| Crystal | System | Theory | Remark | NQCC C_Q for ¹⁷O [MHz] |
|---|---|---|---|---|
| amorphous InGaZnO4 quenched at 270 K/ps | O atom (bonded to 2 In, 1 Ga and 1 Zn at 1.89 to 2.29 Å), no defects, quench #3 | HSE06 on r2SCAN geometries | such values missed their lab check; a learned potential made the glass; the sign means little, as η is near 1 | 2.37 |